Computed values

A substitutional Os impurity at the Al site (Os_Al) in wurtzite AlN (P6₃mc) (charge -2, spin 3/2, about C3v symmetry, nucleus: Al with 4 N at 1.83 to 1.92 Å, 3.09 Å from the atom with the most spin, mean of 6 alike) was studied in HSE (remark: the isotropic part lacks core polarization), where its ²⁷Al Fermi contact coupling A_iso equals -1.98 MHz and its ²⁷Al anisotropic hyperfine constant b (A∥ = a + 2b) equals 0.66 MHz.
Within PBEsol on HSE06 geometries, the F-Zr pair (F_O–Zr_Al) in sapphire (Al₂O₃) (charge -1, spin 1/2, about C1 symmetry, nucleus: Al with 5 O at 1.89 to 2.05 Å, 3.06 Å from the atom with the most spin) (remark: the isotropic part lacks core polarization) is found to have a ²⁷Al Fermi contact coupling A_iso of -18.1 MHz and a ²⁷Al anisotropic hyperfine constant b (A∥ = a + 2b) of 2.32 MHz.
The Al-vacancy pair (Al_Si–V_O) in zircon-type O₄SiZr (charge 0, spin 1/2, about Cs symmetry, nucleus: Al with 3 O at 1.71 to 1.72 Å, part of the defect and with the most spin) was studied in HSE (remark: the isotropic part lacks core polarization), where its ²⁷Al Fermi contact coupling A_iso equals 289 MHz and its ²⁷Al anisotropic hyperfine constant b (A∥ = a + 2b) equals 25.1 MHz.
Within HSE, the Al-Zr pair (Al_Y–Zr_Y) in C-type O₃Y₂ (charge 0, spin 1/2, on the Y site with 6 O at a mean 2.28 Å and the Y site with 6 O at a mean 2.28 Å, about C1 symmetry, nucleus: Al with 4 O at 1.82 to 1.86 Å, part of the defect, 3.26 Å from the atom with the most spin) (remark: the isotropic part lacks core polarization) is found to have a ²⁷Al Fermi contact coupling A_iso of 35.5 MHz and a ²⁷Al anisotropic hyperfine constant b (A∥ = a + 2b) of 0.51 MHz.